- TiW3S6Te2 (P3m1): r2SCAN+D3(BJ) density 7.259 g/cm^3, average nearest-neighbor distance 2.469 angstrom, a-axis length 3.291 angstrom, c-axis lattice parameter 25.53 angstrom, mean W-site bond distance (CN = 6) 2.516 angstrom
- CaYIr4 (F-43m): LDA average DOS within approximately ±0.4 eV of the Fermi level 0.799 states/eV per atom
- ScAuS2 (P3m1): HSE06 density 6.131 g/cm^3, average nearest-neighbor distance 2.462 angstrom, a-axis length 3.795 angstrom, c-axis lattice parameter 6.647 angstrom, shortest interatomic distance involving Au 2.332 angstrom
- ScPdNi4 (F-43m), -1.5% uniaxial strain parallel to [110]: PBEsol (remark: without LO-TO splitting) highest phonon wavenumber at q = 0 (without LO–TO splitting) 385 cm⁻¹
- PdAg3 (I4/mmm): PBEsol average DOS within approximately ±0.2 eV of the Fermi level 0.285 states/eV per atom, isotropically averaged Drude plasma energy 7.286 eV, ωp (basal plane) 7.121 eV, unscreened plasma frequency along c 7.605 eV, orientation-averaged ρλ product 10.07 10⁻¹⁶ Ω m², in-plane ρλ product 10.42 10⁻¹⁶ Ω m²
- MgZrZn2 (Amm2): LDA average DOS within approximately ±0.2 eV of the Fermi level 0.574 states/eV per atom, ⟨vF⟩ 4.345 10⁵ m/s
- CsAuZnSe2 (Cmme): MACE-MPA-0 (machine-learned potential) formation enthalpy -0.76 eV atom⁻¹
- PdAu2InSb2 (P-4m2): r2SCAN average DOS within approximately ±0.2 eV of the Fermi level 0.457 states/eV per atom, isotropically averaged Drude plasma energy 4.399 eV, ωp (basal plane) 4.507 eV, unscreened plasma frequency along c 4.174 eV, orientation-averaged ρλ product 17.30 10⁻¹⁶ Ω m², in-plane ρλ product 16.35 10⁻¹⁶ Ω m²
- Ca2Rh2Zn (Immm): r2SCAN+SOC average DOS within approximately ±0.2 eV of the Fermi level 0.525 states/eV per atom
- LiThNSe (R-3m): r2SCAN+D4 (remark: without LO-TO splitting) highest phonon wavenumber at q = 0 (without LO–TO splitting) 568 cm⁻¹
- AuTlBr4 (C2/m), -1.5% biaxial strain in the (010) plane: HSE06 computed bandgap energy 1.34 eV
- Sc4Co (I4/m), ε_biax = +1% in the (100) plane, all other strains zero: r2SCAN average DOS within approximately ±0.2 eV of the Fermi level 1.101 states/eV per atom, strain energy per atom 2.035 meV atom⁻¹, mean biaxial stress (tension positive) 1.540 GPa